r²SCAN predicts that a neutral missing F atom (Va_F) in elpasolite F6NaRb2V (supercell size: 30 atoms, reference: pure elements) (remark: doubtful: it includes the strain energy of another functional's geometry) has an E_form of 5.3 eV.
HSE06 gives the (0001) facet of Au2CuZn4 (R-3m) (slab thickness = 6.8 Å) (remark: doubtful: it includes the strain energy of another functional's geometry) a surface energy per unit area of 0.9 J m⁻².
r²SCAN predicts that CoF5Mg (C2/c) (remark: not the ground state) has a maximum spin magnetic moment on a single atom of 3.186 μ_B.
r²SCAN predicts that a Ge atom occupying a Li lattice site (Ge_Li) in ferroelectric LiO3Ta (R3c) (substituted fraction x = 1/8) has a calculated largest spacing between adjacent energy levels near the Fermi level of 2.506 eV and a calculated energy separation between the highest filled and lowest empty states of 0.000 eV. In experiments on undoped LiO3Ta (R3c), the band gap is 4.8 eV.